Calculated properties

According to PBE0, La6MgZr6F44 [#216] has a calculated Eg^dir of 9.29 eV, a theoretical density of 3.29 g/cc and a formation energy with respect to competing phases of 45 meV atom⁻¹.
At the r²SCAN level, LaNiGa [#62] shows a rigidity modulus of 27 GPa and an E-modulus of 72 GPa.
According to r²SCAN+rVV10, LiMo2S4F [#160] has a net magnetization of 0.00 μB per atom.
At the r²SCAN+U level, CoMnFe2O6 [#146] shows a calculated Eg^dir of 1.39 eV.